Calculated properties

Compound; Symmetry; System; Method; Result
CrAg3S4; P-43m; -; BLYP; net spin moment 0.1 Bohr magnetons per atom
CdIn₆Y₃Zn₂; C2/m, no. 12; uniaxial ε_[010] = +2%, ε⊥ = 0; r²SCAN; calculated band gap Eg 0.0 eV
CoMnNi₂; R3̄m, no. 166; -; PBEsol; net spin moment 0.6 Bohr magnetons per atom
InAl2NAs2; P3m1; -; PET-OMAD-S (machine-learned potential); volume 20 Å3/atom